Calculated properties

Y3FeGa3Ge2 in P-62m; r²SCAN; Y 4d electron count per atom (filled states): 2.1; centroid of the occupied Y 4d PDOS (EF = 0): -2.56 eV; Fe 3d electron count per atom (filled states): 6.8; centroid of the occupied Fe 3d PDOS (EF = 0): -1.91 eV; Ga 4s electron count per atom (filled states): 1.1; centroid of the occupied Ga 4s PDOS (EF = 0): -6.64 eV
Ca2CoVO6 in P21/m; r²SCAN+U; ΔE_hull: 88 meV atom⁻¹; density ρ: 4.41 g/cm^3
InGaTeO6 in P-31c, no. 163; r²SCAN shifted to the HSE06 gap; RI at 589 nm (polarization ⊥ c): 1.98; real part of the refractive index for E ∥ c at 589 nm: 1.93
Cs2NaPO4 in P21/m, no. 11; r²SCAN; dNN(P–O): 1.55 Å; dNN(Na–O): 2.31 Å; dNN(Cs–O): 3.01 Å
Sr2CoTeO6 in P-1, no. 2; r²SCAN+U; Co spin moment magnitude (with SOC): 2.61 Bohr magnetons
SrAg2In2 in I4/mmm; r²SCAN; avg. Bader vol. (Sr): 21.7 Å^3; avg. Bader vol. (Ag): 26.3 Å^3; avg. Bader vol. (In): 27.7 Å^3
NH4FePO4·H2O in Pc, no. 7; HSE06; calculated minimum direct band gap: 4.06 eV
PtS-type PtO; HSE06; calculated energy gap: 1.03 eV; vs observed: PtO (phase not stated): band gap 1.3 eV (anodic passive film on the metal)